First-principles data

r2SCAN+rVV10 run on Sc-doped m-HfO2 (P21/c), 12.5 cat% Sc, with 3.12% compensating O vacancies, in-plane cell vectors of the polar phase's (001) plane scaled by 0% biaxial strain, own orientation of lowest energy, one special quasi-random Hf28Sc4O62 cell (remark: not checked against measurements) finished: shortest edge of the pseudocubic cell = 5.030 Å, middle edge of the pseudocubic cell = 5.204 Å, longest edge of the pseudocubic cell = 5.262 Å
r2SCAN+rVV10 run on Zn-doped polar orthorhombic ZrO2 (Pca2₁) with Zn on 3.12% of cation sites and charge-compensating vacancies on 1.56% of O sites, in-plane cell vectors of the polar phase's (111) plane scaled by +2% biaxial strain, own orientation of lowest energy, one special quasi-random Zr31ZnO63 cell (remark: not checked against measurements) finished: shortest edge of the pseudocubic cell = 5.100 Å, middle edge of the pseudocubic cell = 5.122 Å, longest edge of the pseudocubic cell = 5.319 Å
r2SCAN run on Y:Hf0.5Zr0.5O2 in the antipolar Pbca phase, 12.5 cation% Y, with compensating V_O on 3.12% of O sites, in-plane cell vectors of the polar phase's (001) plane scaled by +2% biaxial strain, own orientation of lowest energy, one special quasi-random Hf14Zr14Y4O62 cell (remark: not checked against measurements) finished: shortest edge of the pseudocubic cell = 5.013 Å, middle edge of the pseudocubic cell = 5.192 Å, longest edge of the pseudocubic cell = 5.378 Å
PBEsol run on lanthanum- and hydrogen-doped tetragonal HfO2 (space group P42/nmc) with La on 6.25% of the cation sites and H on 3.12% of the anion sites, fully relaxed, single Hf30La2O62H2 SQS (remark: not checked against measurements; the tetragonal cell is distorted, and is tetragonal only on average) finished: shortest edge of the pseudocubic cell = 5.091 Å, middle edge of the pseudocubic cell = 5.126 Å, longest edge of the pseudocubic cell = 5.144 Å